crystal & symmetry & functional & holes' distance to the next band at their edge [eV] \\
\hline
TaNbO4 & P21 & a calculation of effective masses (r²SCAN on HSE06's structure, without spin-orbit coupling) & 0.46 \\
Hf2(CN2)N2 & P-3m1, no. 164 & a calculation of effective masses (r²SCAN on HSE06's structure, without spin-orbit coupling) & 0.78 \\
AlSe & R-3m, no. 166 & a calculation of effective masses (r²SCAN on HSE06+D3's structure, without spin-orbit coupling) & 1.61 \\
KNbSI4 & C2, no. 5 & a calculation of effective masses (r²SCAN on HSE06's structure, without spin-orbit coupling) & 0.27 \\
Mg3ZnS4 & Pmn21 & a calculation of effective masses (r²SCAN on HSE06's structure, without spin-orbit coupling) & 0.08 \\
Mg2NbN3 & C2/c, no. 15 & a calculation of effective masses (r²SCAN on HSE06's structure, without spin-orbit coupling) & 0.47 \\
GaAlO3 & Pna2_1, no. 33 & a calculation of effective masses (r²SCAN on HSE06's structure, without spin-orbit coupling) & 0.02 \\
Ca7Mo4O19 & C2/m, no. 12 & a calculation of effective masses (r²SCAN on HSE06's structure, without spin-orbit coupling) & 0.13 \\